DFT results

Compound, Symmetry, Case, Method, Remark, Result
indium tin sulfide In2SnS, R-3m, -, DFT-r2SCAN, -, D(E) averaged from about 0.2 eV below to about 0.2 eV above E_F 0.413 states/eV per atom; Fermi velocity averaged over the Fermi surface 9.117 10⁵ m/s
ordered HgS0.75Se0.25, I4/mmm, -, r²SCAN+SOC, -, D(E) averaged from about 0.2 eV below to about 0.2 eV above E_F 0.434 states/eV per atom
SrNiAuZn2 intermetallic, Cmcm, -, WC, doubtful, D(E) averaged from about 0.2 eV below to about 0.2 eV above E_F 0.539 states/eV per atom
LaScNi2Ga2, P-3m1, -, SOGGA, -, D(E) averaged from about 0.2 eV below to about 0.2 eV above E_F 0.775 states/eV per atom
Au2AgNiIn2 intermetallic, C2, -, DFT-r2SCAN, -, D(E) averaged from about 0.2 eV below to about 0.2 eV above E_F 0.403 states/eV per atom
ScHfIr2 intermetallic, I4/mmm, -, DFT-HSE06, -, D(E) averaged from about 0.2 eV below to about 0.2 eV above E_F 0.271 states/eV per atom; Fermi velocity averaged over the Fermi surface 7.777 10⁵ m/s
NiAuIn, Imma, +1% uniaxial strain along [010], BLYP, -, D(E) averaged from about 0.2 eV below to about 0.2 eV above E_F 0.373 states/eV per atom; strain-induced change in total energy 0.321 meV/atom; uniaxial stress σ (positive in tension) 0.551 GPa
tin carbide Sn7C3, Imm2, -, DFT-HSE06, -, D(E) averaged from about 0.2 eV below to about 0.2 eV above E_F 0.193 states/eV per atom
Nb2V3Fe, R-3m, -3% biaxial strain in the (0001) plane, DFT (LDA), -, D(E) averaged from about 0.2 eV below to about 0.2 eV above E_F 1.014 states/eV per atom
ZnPtAl5 intermetallic, P4/mmm, lattice fixed to that of MgPtAl5, DFT-PBEsol, -, D(E) averaged from about 0.2 eV below to about 0.2 eV above E_F 0.381 states/eV per atom
CdLa3O, Pm-3m, "+2% uniaxial strain along [110], other dimensions held", HSE12s, doubtful, D(E) averaged from about 0.2 eV below to about 0.2 eV above E_F 0.578 states/eV per atom
InAl2PBi2, P3m1, lattice fixed to that of InAl2PSb2, DFT-HSE06, -, D(E) averaged from about 0.2 eV below to about 0.2 eV above E_F 0.049 states/eV per atom